Simulation summary

When RhSnY (P-62m) is calculated with r²SCAN+rVV10, the shear modulus is 46 GPa and the Young's modulus is 122 GPa.
We ran DFT (r2SCAN) on LiBO2 (P21/c) and found that its shear modulus is 36.4 GPa and its Young's modulus is 91 GPa.
When GaNiZr4 (I422) is calculated with DFT (r2SCAN), the shear modulus is 21 GPa and the Young's modulus is 60 GPa.
When CoNiZr4 (I422) is calculated with DFT (r2SCAN), the shear modulus is 24 GPa and the Young's modulus is 67 GPa.
When B2NiO4 (C2/c) is calculated with r²SCAN+U, the shear modulus is 124.9 GPa and the Young's modulus is 313 GPa.
When GdFeSi (P4/nmm) is calculated with DFT (r2SCAN), the shear modulus is 51 GPa and the Young's modulus is 128 GPa.
When β-O3S (P21/c) is calculated with r²SCAN+rVV10, the shear modulus is 7.9 GPa and the Young's modulus is 19.8 GPa.
When Br5Pb2Tl (I4/mcm) is calculated with r²SCAN+rVV10, the shear modulus is 13 GPa and the Young's modulus is 33 GPa.
When HIrLaP (P4/nmm) is calculated with DFT (r2SCAN), the shear modulus is 75 GPa and the Young's modulus is 185 GPa.
We ran DFT (r2SCAN) on Co3Ta (P63/mmc) and found that its shear modulus is 98 GPa and its Young's modulus is 261 GPa.
We ran DFT (r2SCAN) on F6NaRb2Rh (Fm-3m) and found that its shear modulus is 28 GPa and its Young's modulus is 70 GPa.
We ran DFT-PBE on MoSi2-type Al2Fe and found that its shear modulus is 113 GPa and its Young's modulus is 271 GPa.
We ran DFT (r2SCAN) on YNi3Zn2 (P6/mmm) (no spin) and found that its shear modulus is 68 GPa and its Young's modulus is 175 GPa.
We ran r²SCAN+rVV10 on BiCsO2 (Pbcm) and found that its shear modulus is 11 GPa and its Young's modulus is 28 GPa.
When LuNi2O4 (I41/a) is calculated with DFT (r2SCAN), the shear modulus is 82 GPa and the Young's modulus is 217 GPa.
Measurements on TiO2 (rutile, P42/mnm) find a shear modulus of 111 GPa. Measurements on TiO2 (tetragonal) find a Young's modulus of 283 GPa. When cotunnite-type TiO2 (Pnma) is calculated with DFT (r2SCAN), the shear modulus is 59 GPa and the Young's modulus is 158 GPa.